Computed values

Q: What does r2SCAN give for dissolved Sn in V2N [P-31m] (rich limits set by the pure elements or spontaneous vacancies, ignoring other compounds) (remark: this method missed its lab check; this route is in doubt)?
A: The equilibrium activation energy Q for diffusion via V vacancies in the V-rich limit, measured from its lowest-energy site is 4.94 eV and the equilibrium activation energy Q for diffusion via V vacancies in the N-rich limit, measured from its lowest-energy site is 3.30 eV.